Simulation summary

Calculations on bis(ethylcyclopentadienyl)ruthenium adsorbed on a full inhibitor layer of hexamethyldisilazane (bound by SiMe3(NHSiMe3) → Si2C6H18N* + ½ H2; 1.7 per nm²), less one molecule per cell, on bare TiN(100) (1.78 nm² cell) with transition-state theory on r2SCAN+rVV10 (remark: not checked against measurements; with estimated vibrations) yield a molecular desorption activation energy from the local Arrhenius slope at 250 °C of 1.22 eV, a log10(ν_des / s⁻¹) for desorption of the intact molecule at 250 °C of 18.2, a decadic logarithm of the molecular desorption rate constant in s⁻¹ at 150 °C of 3.7, a decadic logarithm of the molecular desorption rate constant in s⁻¹ at 250 °C of 6.5 and a decadic logarithm of the molecular desorption rate constant in s⁻¹ at 350 °C of 8.4.